Calculated properties

Compound	Symmetry	Theory	Remark	Result	experiment
cubic HfCrRuGa	F-43m	DFT (r2SCAN)	-	formation energy from the elements -0.48 eV/atom	-
La2AlSn	Amm2	DFT (r2SCAN)	-	magnetic moment per atom 0.26 μB per atom	-
orthorhombic YAg2Zn5	Immm	DFT (r2SCAN)	-	Bader partial charge averaged over Y sites 1.70 e; Bader partial charge averaged over Ag sites -0.70 e; Bader partial charge averaged over Zn sites -0.06 e	-
tetragonal NbNiCuZn	P4mm	DFT (r2SCAN)	-	resistivity–mean free path product along the worst axis 11.6 ×10⁻¹⁶ Ω m²	-
tetragonal V4FeRu5	P4/mmm	DFT (r2SCAN)	-	interband part of Im ε(ω) at a photon energy of 3 eV 36; interband part of Im ε(ω) at a photon energy of 5 eV 11	-
β-SnSe	Cmcm	r2SCAN+rVV10	-	Bader partial charge averaged over Sn sites 0.91 e; Bader partial charge averaged over Se sites -0.91 e	-
tetragonal Ca2ScRh4Sb3	P-4m2	DFT (r2SCAN)	-	interband part of Im ε(ω) at a photon energy of 0.5 eV 65; interband part of Im ε(ω) at a photon energy of 0.75 eV 42; interband part of Im ε(ω) at a photon energy of 1 eV 22; interband part of Im ε(ω) at a photon energy of 1.25 eV 19; interband part of Im ε(ω) at a photon energy of 1.5 eV 13; interband part of Im ε(ω) at a photon energy of 2 eV 12	-
Fe2MnGa	F-43m	DFT (r2SCAN)	-	unscreened Drude plasma energy 5.64 eV; lowest volume plasmon energy Ep 15.89 eV; solar absorptance of an opaque sample 41 %; luminous transmittance of a 10 nm thick film 28 %; average interband ε₂ between 800 and 2500 nm 24	-
trigonal Ni(OH)2	P-3m1	r2SCAN+U+rVV10 shifted to the HSE06 gap	-	refractive index n (λ → ∞) 1.76; ε_inf 3.08; optical constant n at 589 nm 1.78; Δn(λ → ∞) 0.003; 589 nm birefringence 0.009; Abbe no. 49	refractive index 1.76 (theophrastite, at 589 nm, along c, approximate)
alpha-PbSnF4	-	r2SCAN+rVV10	-	n-type DOS effective mass 1.3 m0; CB effective density of states at 300 K 3.9e+19 cm^-3; energy difference between the first and second conduction bands 0.00 eV; hole effective mass mp* 2.7 m0; valence band DOS mass 9.5 m0; valence band effective density of states Nv at 300 K 7.4e+20 cm^-3	-
NiP3O9	P-1	r2SCAN+U	-	n-type DOS effective mass 24 m0; CB effective density of states at 300 K 2.9e+21 cm^-3; separation between the lowest conduction band and the next one of the same spin 0.02 eV; hole effective mass mp* 21 m0; valence band DOS mass 9.7 m0; valence band effective density of states Nv at 300 K 7.6e+20 cm^-3	-
orthorhombic Zr4MnN2	Cmcm	DFT (r2SCAN)	-	magnetic moment per atom 0.00 μB per atom	-
tetragonal Cs2PdF5	P4/mmm	DFT (r2SCAN)	-	magnetic moment per atom 0.00 μB per atom	-
Pt3AgB	P-6m2	DFT (r2SCAN)	-	unscreened Drude plasma energy 6.20 eV; smallest principal Drude plasma energy ħω_p 5.29 eV; lowest volume plasmon energy Ep 15.87 eV; localised surface plasmon Q factor (−ε1/ε2) for 633 nm light 0.49; solar absorptance of an opaque sample 36 %; luminous transmittance of a 10 nm thick film 27 %	-
tetragonal Y2NbRh5Zn2	P4/mbm	DFT (r2SCAN)	-	principal EFG component Vzz at the Zn site -3.32 ×10²¹ V/m²; asymmetry parameter of the electric field gradient at Zn 0.41; Zn NQCC (absolute value) 9.78 MHz; highest Zn NQR frequency 2.84 MHz	-
rhombohedral ordered Hf0.75Ti0.25Se2	R-3m	r2SCAN+rVV10	-	shortest Ti–Se bond length 2.59 Å; shortest Hf–Se bond length 2.66 Å	-
rhombohedral Rb3La3HfS8	R-3m	r2SCAN+rVV10	-	formation energy from the elements -2.10 eV/atom	-
rhombohedral Hf3NbZn8	R3m	DFT (r2SCAN)	-	principal EFG component Vzz at the Nb site -2.84 ×10²¹ V/m²; asymmetry parameter of the electric field gradient at Nb 0.00; Nb NQCC (absolute value) 22.0 MHz; highest Nb NQR frequency 3.66 MHz	-
MnNi6Zn	P-6m2	DFT (r2SCAN)	metallic, and in good metals electrons carry most of the heat	bulk-to-shear modulus ratio 2.36; longitudinal sound velocity 5.73 km/s; transverse sound velocity 2.98 km/s; mean sound velocity vm 3.34 km/s; Debye temperature TD 445 K; lower limit of lattice thermal conductivity 1.3 W m-1 K-1	-
orthorhombic NaBaRh4P4	Cmmm	DFT (r2SCAN)	-	Ba NQCC (absolute value) 35.9 MHz; highest Ba NQR frequency 18.4 MHz; principal EFG component Vzz at the Rh site 2.57 ×10²¹ V/m²; asymmetry parameter of the electric field gradient at Rh 0.67	-
orthorhombic UIrSi	Pnma	DFT (r2SCAN)	-	abs(m_spin) on U (SOC) 1.66 μ_B	-
orthorhombic Pd6Ag5Te	Immm	DFT (r2SCAN)	-	principal EFG component Vzz at the Te site 4.25 ×10²¹ V/m²; asymmetry parameter of the electric field gradient at Te 0.89	-
monoclinic Ca3Al2Sn4	C2/m	DFT (r2SCAN)	-	Bader partial charge averaged over Ca sites 1.38 e; Bader partial charge averaged over Al sites 0.97 e; Bader partial charge averaged over Sn sites -1.52 e	-
Sc4MgRu3	P4/mmm	DFT (r2SCAN)	-	K0 94 GPa	-